Crystal & Space group & Case & Method & Volume [Å3/atom] \\
\hline
ordered AlAs0.5Sb0.5 & P3m1, #156 & - & DFT-PBEsol & 25.9 \\
ordered Sn0.5Ge0.5O2 & Cmmm, #65 & -3% isotropic strain within the (010) plane & DFT-PBE & 10.6 \\
ordered Si0.5Ge0.5 & I-4m2, #119 & - & DFT (LDA) & 16.3 \\
gamma-TiH & P42/mmc & - & PW91 & 10.0 \\